Task: estimate the HSE06 on r²SCAN geometries result for a Ga atom (bonded to 4 O; 3.95 Å from the defect) at an O vacancy (charge 0; the missing O was bonded to 2 In and 1 Ga; nearest metals Ga at 1.6 Å, In at 1.7 Å, In at 2.2 Å, Zn at 2.7 Å and Ga at 2.7 Å) in amorphous In-Ga-Zn oxide (In:Ga:Zn = 1:3:2) (remark: such values missed their lab check; a learned potential made the glass).
Answer: quadrupole interaction constant C_Q of the ⁷¹Ga nucleus 18.8 MHz

Q: What does HSE06 on r²SCAN geometries give for a Ga atom (neighbours O at 1.80, 1.88 and 1.89 Å; H at 1.61 Å; nearest metal Zn at 2.88 Å; 1.61 Å from the defect) at an O vacancy holding one H (charge +1; as H on metal; the missing O was bonded to 1 In and 2 Ga; nearest metals Ga at 1.8 Å, Ga at 2.0 Å, In at 2.5 Å, In at 3.2 Å and Zn at 3.2 Å) in amorphous InGaZnO4 quenched at 270 K/ps (remark: such values missed their lab check; a learned potential made the glass; includes a lasting rearrangement of the glass)?
A: The quadrupole interaction constant C_Q of the ⁷¹Ga nucleus is -6.7 MHz and the quadrupole asymmetry parameter η is 0.37.